First-principles data

CuHg$_2$GaTe$_4$ (I$\bar{4}$) was studied in DFT-LDA, where its computed gap between filled and empty levels equals 0.000 eV.
A neutral vacancy on the vanadium sublattice (v$_{V}$) in KAg$_2$VO$_4$ (I$\bar{4}$2m) (32-atom cell) was studied in DD-RSH-CAM, where its computed gap between filled and empty levels equals 0.711 eV, its net spin moment of the cell equals 5 μB and its largest spin moment on one atom equals 0.992 μB.
Within DFT-LDA, As substituting for Sb (site 3 of 4) in In5Al2Sb7 (Imm2) (1 in 14) is found to have a computed gap between filled and empty levels of 0.000 eV.
Within DD-r2SCANH, P on the O site (PO) (next to 3 Ca and 3 Mg) in Ca$_2$MgO$_3$ (P$\bar{3}$m1) (1 in 12) is found to have a computed gap between filled and empty levels of 2.526 eV, a net spin moment of the cell of 1 μB and a largest spin moment on one atom of 0.341 μB.
Within ωB97X, Te on the I site (TeI) (5-fold site) in KSnFI$_2$ (P2$_1$/m) (1 in 12) is found to have a computed gap between filled and empty levels of 5.103 eV, a net spin moment of the cell of 1 μB and a largest spin moment on one atom of 0.308 μB.
Neutral antisite Te on the S sublattice (TeS) (next to 2 Cd and 2 Hg) in CdHgSTe (Pm) (24-atom cell) was studied in DFT (r2SCAN), where its computed gap between filled and empty levels equals 0.110 eV.
Within PBE0, Cd on the Li site (CdLi) in LiBa$_2$CuP$_2$ (P$\bar{6}$m2) (1 in 4) (remark: doubtful: a missing or small moment may come from starting with too little spin, or none) is found to have a computed gap between filled and empty levels of 0.000 eV, a net spin moment of the cell of 0.000 μB and a largest spin moment on one atom of 0.000 μB.
Within PBEsol+D3(BJ), I substituting for Te (site 6 of 6) in Bi3InTe6 (Cm) (1 in 18) is found to have a computed gap between filled and empty levels of 0.000 eV.
A neutral vacancy on the Bi sublattice (VBi) in MgMnBi$_2$S$_4$Cl$_2$ (C2/m) (30-atom cell) was studied in DFT (PBEsol) (remark: not the ground state), where its computed gap between filled and empty levels equals 0.000 eV.
Hf on the Sc site (HfSc) in ScCo (Pm$\bar{3}$m) (1 in 16) was studied in SCAN+rVV10 (remark: doubtful: the moment doesn't fit the electron count, so bands are partly filled on this k-mesh), where its computed gap between filled and empty levels equals 0.000 eV.
Within HISS, N on the O site (NO) (site 3 of 6) in α-CuI$_2$O$_6$ (1 in 24) is found to have a computed gap between filled and empty levels of 3.522 eV, a net spin moment of the cell of 5 μB and a largest spin moment on one atom of 0.819 μB.
A neutral vacancy on the W sublattice (VW) in WGa$_4$ (Im$\bar{3}$m) (40-atom cell) was studied in DFT (PBEsol), where its computed gap between filled and empty levels equals 0.000 eV.
Within DD-RSH-CAM, a neutral vacancy on the I sublattice (VI) (2-fold site) in RbMnI$_3$ (P$\bar{1}$) (30-atom cell) is found to have a computed gap between filled and empty levels of 3.103 eV, a net spin moment of the cell of 1 μB and a largest spin moment on one atom of 4.822 μB.
Ba on the La site (BaLa) (6-fold site) in La$_4$Ti$_3$O$_{12}$ (R$\bar{3}$) (1 in 12) was studied in hybrid DFT (HSE06) (remark: doubtful: a missing or small moment may come from starting with too little spin, or none), where its computed gap between filled and empty levels equals 0.000 eV.
Neutral antisite P on the Ga sublattice (PGa) (next to 2 P and 2 Sb) in Ga$_8$P$_5$Sb$_3$ (R3) (32-atom cell) was studied in HSEsol, where its computed gap between filled and empty levels equals 0.076 eV.
Within hybrid DFT (HSE06), neutral interstitial Li (Li$_{i}$) in NaAg$_2$AlF$_6$ (R$\bar{3}$) (30-atom cell) is found to have a computed gap between filled and empty levels of 0.000 eV.
A neutral vacancy on the N sublattice (VN) (site 1 of 6) in GaAl$_7$N$_8$ (Amm2) (48-atom cell) was studied in DD-r2SCANH, where its computed gap between filled and empty levels equals 2.318 eV, its net spin moment of the cell equals 1 μB and its largest spin moment on one atom equals 0.092 μB.
Nb on the Mo site (NbMo) in H$_2$MoO$_3$Cl$_2$ (Pmn2$_1$) (1 in 4) was studied in hybrid DFT (HSE06), where its computed gap between filled and empty levels equals 1.621 eV, its net spin moment of the cell equals 1 μB and its largest spin moment on one atom equals 0.637 μB.
Sn on the As site (SnAs) in Si$_3$As$_4$ (P$\bar{4}$3m) (1 in 16) was studied in TPSS, where its computed gap between filled and empty levels equals 0.000 eV.
Within DD-r2SCANH, a neutral native Nb interstitial (Nb$_{i}$) in AsNbO$_4$ (P$\bar{1}$) (36-atom cell) is found to have a computed gap between filled and empty levels of 2.344 eV, a net spin moment of the cell of 1 μB and a largest spin moment on one atom of 0.601 μB.
Within hybrid DFT (HSE06), Mg on the Tl site (MgTl) (site 1 of 2) in FrTl$_3$I$_4$ (Cmmm) (1 in 12) is found to have a computed gap between filled and empty levels of 0.000 eV.
Sc5Ir4Ga (P4/mmm) was studied in hybrid DFT (HSE06), where its computed gap between filled and empty levels equals 0.000 eV.
Within hybrid DFT (HSE06), a neutral Ga vacancy (site 1 of 3) in In2Ga3Al2Sb7 (Imm2) (28-atom cell) is found to have a computed gap between filled and empty levels of 0.000 eV.
Vanadium on the Ge site in orthorhombic copper germanate (1 in 8) was studied in HSE06+D3(BJ) (remark: not the ground state), where its computed gap between filled and empty levels equals 2.085 eV, its net spin moment of the cell equals 8.998 μB and its largest spin moment on one atom equals 0.961 μB.
A neutral vacancy on the O sublattice (VO) (6-fold site) in Na$_6$S$_2$O$_9$ (I4/mmm) (34-atom cell) was studied in MS-B86bl, where its computed gap between filled and empty levels equals 1.812 eV.
Ba substituting for Rb in RbTe (Pbam) (1 in 16) was studied in r2SCAN+D4 (remark: doubtful: a missing or small moment may come from starting with too little spin, or none), where its computed gap between filled and empty levels equals 0.000 eV.
Mg on the Li site (MgLi) (site 1 of 2) in lithium hexafluoroplumbate (Li$_2$PbF$_6$) (R3) (1 in 8) was studied in MS1 (remark: doubtful: a missing or small moment may come from starting with too little spin, or none), where its computed gap between filled and empty levels equals 0.000 eV.
Within DSH, In on the Ca site (InCa) (site 3 of 3) in calcium metasilicate-walstromite (1 in 6) is found to have a computed gap between filled and empty levels of 2.973 eV, a net spin moment of the cell of 1 μB and a largest spin moment on one atom of 0.250 μB.
Te on the Sb site (TeSb) (site 1 of 3) in Ga$_4$AlSb$_5$ (I$\bar{4}$m2) (1 in 15) was studied in DFT (PBEsol), where its computed gap between filled and empty levels equals 0.000 eV.
Within DFT (PBEsol), a neutral Fe-on-Sn antisite in TaMnFeSn (F-43m) (32-atom cell) (remark: doubtful: the moment doesn't fit the electron count, so bands are partly filled on this k-mesh) is found to have a computed gap between filled and empty levels of 0.000 eV.
Within DFT (PBEsol), a neutral Ca vacancy in Ca4Sb2S (I-42d) (28-atom cell) is found to have a computed gap between filled and empty levels of 0.000 eV.
Within hybrid DFT (HSE06), substitutional P on the S site in Hg3SSeTe (No. 44) (1 in 5) is found to have a computed gap between filled and empty levels of 0.000 eV.